Calculated properties

Q: What does DFT (LDA) give for InSnTe₂ (R3̄m)?
A: The formation energy is -0.3 eV/atom.

Task: estimate the DFT (r2SCAN) result for PbSc₃N₂ (P6₃/mmc).
Answer: net magnetic moment 0.0 μB/atom

Q: What does r2SCAN+rVV10 give for BaBiZnF₇ (P2₁/c)?
A: The net magnetic moment is 0.0 μB/atom.

Task: estimate the DFT (r2SCAN) result for the (310) Mg₃Rh₄Al surface (Im3̄m).
Answer: surface energy 2.0 J/m2

Task: estimate the AMSET without the carriers' screening of phonons (r2SCAN's bands fitted to HSE06's, with spin-orbit coupling) result for LiGaTeS (Pna2₁) (temperature: 600, bands: hse06, carriers: electrons, doping: 19).
Answer: mobility of electrons at 600 K by AMSET 6 cm²/(V s), mobility of electrons at 600 K by AMSET along the second-best axis 5 cm²/(V s), share of polar phonons in the pure crystal's scattering of electrons at 600 K 86 %, rate at which polar phonons scatter electrons in the pure crystal at 600 K 251.7 per ps, mobility with 10¹⁹ electrons per cm³ at 600 K by AMSET 5 cm²/(V s) and conductivity with 10¹⁹ electrons per cm³ at 600 K by AMSET 8 S/cm

Q: What does Boltzmann equation in r2SCAN give for Mg₂Ge₂As₃P (C2)?
A: The share of the lattice thermal conductivity that is tunnelling between modes at 300 K by the Boltzmann equation in r2SCAN is 0.53 %, the ratio of the best direction's lattice thermal conductivity to the worst's at 300 K by the Boltzmann equation in r2SCAN is 1.14, the lattice thermal conductivity in its worst direction at 300 K by the Boltzmann equation in r2SCAN is 13.55 W/(m K), the mean width of the phonons, as a share of their frequency, at 300 K by the Boltzmann equation in r2SCAN is 0.75 % and the mean lattice thermal conductivity at 300 K by the Boltzmann equation in r2SCAN is 14.29 W/(m K).

Q: What does DFT (r2SCAN) give for vanadium(II) sulfide (VS) (P6₃/mmc)?
A: The bulk modulus is 97 GPa.

Q: What does DFT (r2SCAN) give for ordered Zr₀.₅Ti₀.₅W₂ (F4̄3m)?
A: The formation energy is 0.0 eV/atom.

Experimentally, CuInTe2 (I-42d) has a thermal conductivity of 4.9 W/(m K) (chalcopyrite, 300 K).
Q: What does Boltzmann equation in the hybrid HSE06 give for chalcopyrite copper indium ditelluride (temperature: 300)?
A: The mean lattice thermal conductivity at 300 K by the Boltzmann equation in HSE06 is 6.85 W/(m K), the lattice thermal conductivity in its worst direction at 300 K by the Boltzmann equation in HSE06 is 6.78 W/(m K), the ratio of the best direction's lattice thermal conductivity to the worst's at 300 K by the Boltzmann equation in HSE06 is 1.03 and the mean width of the phonons, as a share of their frequency, at 300 K by the Boltzmann equation in HSE06 is 1.43 %.

Task: estimate the DFT (r2SCAN) result for CrCo3As4 (Pm).
Answer: density 7.76 g/cm³ and cohesive energy 3.84 eV/atom

Q: What does an independent-particle absorption spectrum (r2SCAN, shifted to HSE06's gap) give for Mg₃Nb₆O₁₁ (P3̄m1)?
A: The limiting solar efficiency of a film 50 nm thick is 7.1 % and the computed height of the onset of absorption above the band gap is 0.49 eV.

Task: estimate the Boltzmann equation in r2SCAN, with In's mass set to 69.7 result for indium orthoarsenate (InAsO₄) (P2₁/c) (temperature: 300, mass of: In, mass: 69.7).
Answer: mean lattice thermal conductivity at 300 K by the Boltzmann equation in r2SCAN, with one element's mass changed 10.70 W/(m K), lattice thermal conductivity in its best direction at 300 K by the Boltzmann equation in r2SCAN, with one element's mass changed 12.95 W/(m K), lattice thermal conductivity in its worst direction at 300 K by the Boltzmann equation in r2SCAN, with one element's mass changed 9.07 W/(m K), ratio of the best direction's lattice thermal conductivity to the worst's at 300 K by the Boltzmann equation in r2SCAN, with one element's mass changed 1.43, mean lattice thermal conductivity with one isotope of each element at 300 K by the Boltzmann equation in r2SCAN, with one element's mass changed 10.71 W/(m K) and mean width of the phonons, as a share of their frequency, at 300 K by the Boltzmann equation in r2SCAN, with one element's mass changed 1.85 %